Calculated properties

* Ti4Ru5Ni in P4/mmm, -1.5% biaxial strain in the (110) plane, other dimensions held: PBEsol magnetic moment 0.12 Bohr magnetons per atom
* corundum O<sub>3</sub>V<sub>2</sub> in R-3c, under uniaxial strain of +2.4% in the [0001] direction: PBE magnetic moment 0.44 Bohr magnetons per atom
* orthorhombic B<sub>2</sub>MnW in Amm2: r2SCAN+rVV10 magnetic moment 0.59 Bohr magnetons per atom
* Mn3Pt in Pm-3m: LDA (remark: not the ground state) magnetic moment 0.43 Bohr magnetons per atom
* L11 CuNi in R-3m, under 3 GPa: PBEsol (remark: doubtful) magnetic moment 0.04 Bohr magnetons per atom
* hexagonal BaS<sub>3</sub>V in P6<sub>3</sub>/mmc, using the BaZrS<sub>3</sub> cell parameters: r²SCAN magnetic moment 0.20 Bohr magnetons per atom
* Mn8CN in Fm-3m: r²SCAN (remark: doubtful: the result may owe much to the strain of another method's geometry) magnetic moment 2.24 Bohr magnetons per atom
* bcc Co: WC magnetic moment 1.72 Bohr magnetons per atom [measured: saturation moment per atom = 1.41 μB (bcc)]
* cubic Laves phase LuCo2 in Fd-3m: PBEsol magnetic moment 0.59 Bohr magnetons per atom
* tetragonal CuN<sub>2</sub>RbSc in P-4m2, under uniaxial strain of +3% in the [100] direction: PBEsol magnetic moment 0.00 Bohr magnetons per atom
* orthorhombic CrNb<sub>3</sub>O<sub>8</sub> in Immm: PBE magnetic moment 0.22 Bohr magnetons per atom
* orthorhombic FeMnNiPt in Pmmm, uniaxially strained by +2.4% along [100], zero transverse strain: PBE magnetic moment 1.81 Bohr magnetons per atom
* Li2V4O9 in C2/c: r²SCAN magnetic moment 0.27 Bohr magnetons per atom
* Cs2K4Ni2O5 in P42/mnm: PBE+U magnetic moment 0.00 Bohr magnetons per atom
* monoclinic Ge<sub>2</sub>MnMo in P2<sub>1</sub>, +2% (001) biaxial strain: LDA magnetic moment 0.59 Bohr magnetons per atom
* hexagonal ErGa<sub>2</sub> in P6/mmm, -1% (10-10) biaxial strain: PBEsol magnetic moment 0.83 Bohr magnetons per atom
* hexagonal Fe<sub>6</sub>Ge<sub>6</sub>Sc in P6/mmm, ferromagnetic configuration: PBEsol magnetic moment 0.85 Bohr magnetons per atom
* monoclinic Co<sub>3</sub>Fe<sub>3</sub>Ni<sub>5</sub>Pt in Pm, under uniaxial strain of -2.4% in the [001] direction: PBEsol magnetic moment 1.35 Bohr magnetons per atom
* FeCrSi2 in P21, -1.5% uniaxial strain along [100]: rSCAN magnetic moment 0.47 Bohr magnetons per atom
* TiNiAl2 in Fm-3m: PBE magnetic moment 0.24 Bohr magnetons per atom
* orthorhombic Cd<sub>2</sub>MnO<sub>4</sub> in Fmmm: revPBE magnetic moment 0.00 Bohr magnetons per atom
* cubic Al<sub>4</sub>Mg<sub>13</sub>Ni<sub>12</sub> in I-43m: PBE magnetic moment 0.00 Bohr magnetons per atom
* monoclinic CoRu in Cm, under uniaxial strain of -3% in the [001] direction: PBEsol magnetic moment 0.14 Bohr magnetons per atom
* cubic CrF<sub>6</sub>RbTl<sub>2</sub> in Fm-3m: PBE+U magnetic moment 0.30 Bohr magnetons per atom
* monoclinic CuMnO<sub>2</sub>, +3.6% [001]/[010] shear strain: PBE (remark: not the ground state) magnetic moment 1.00 Bohr magnetons per atom
* monoclinic CoLiNaO<sub>2</sub> in P2<sub>1</sub>/c: PBE+U magnetic moment 0.00 Bohr magnetons per atom
* Cl<sub>2</sub>Cu, two-dimensional structure: PBE (remark: doubtful) magnetic moment 0.04 Bohr magnetons per atom
* ErTaO4 in I-4m2: PBE magnetic moment 0.50 Bohr magnetons per atom
* CuZnS2 in P-6m2: PBE+D3(BJ) (remark: doubtful) magnetic moment 0.11 Bohr magnetons per atom
* tetragonal AlC<sub>2</sub>Mn<sub>6</sub>Ni in P4/mmm: PBE magnetic moment 0.99 Bohr magnetons per atom
* Eu2CuO4 in I4/mmm: PBEsol magnetic moment 1.69 Bohr magnetons per atom
* Hf3NbFe8 in P3m1, spins ferromagnetic: LDA magnetic moment 0.88 Bohr magnetons per atom